| compound | space group | case | functional | remark | result | experimental value |
|---|---|---|---|---|---|---|
| EuRhAsF | P4/nmm | - | r²SCAN | - | lead of parallel spins over the best other order -13 meV per magnetic atom | - |
| NaTi₅O₄ | R-3m | - | r²SCAN+rVV10 | - | formation energy -2.26 eV/atom | - |
| Sb2TeSe2 | R3m | - | r²SCAN+rVV10 | - | net magnetic moment 0.00 μB/atom | - |
| CuSc₂InS₄ | Pmma | - | r²SCAN+rVV10 | - | formation energy -1.51 eV/atom | - |
| Mg9Zn2As4Te5 | R-3m | (01-15) surface | r²SCAN+rVV10 | may be polar | surface energy 0.71 J/m2 | - |
| Ge₁₅P₈Te₃Se | Pm-3n | - | r²SCAN+rVV10 | - | energy above competing phases 29 meV/atom | - |
| Ga₄As₂O₉ | P2/m | - | r²SCAN | - | net magnetic moment 0.00 μB/atom | - |
| B7AsP6 | R3m | - | r²SCAN | - | shear modulus 168 GPa; Young's modulus 376 GPa | - |
| Li₃AlGeSe₅ | Pna2₁ | - | r²SCAN | - | net magnetic moment 0.00 μB/atom | - |
| LiGaO₂ | Pnma | - | r²SCAN+rVV10 | - | density 5.28 g/cm³; cohesive energy 4.76 eV/atom | LiGaO2 (orthorhombic, Pna21): density 4.175 g/cm³ |
| La₂MgS₄ | Fd-3m | - | HSE | - | calculated least direct gap 2.56 eV; density 3.63 g/cm³; energy above competing phases 126 meV/atom | - |
| Zr5N6 | R-3m | - | r²SCAN | - | density 6.08 g/cm³; cohesive energy 6.93 eV/atom; states at Fermi level 0.146 per eV per atom | - |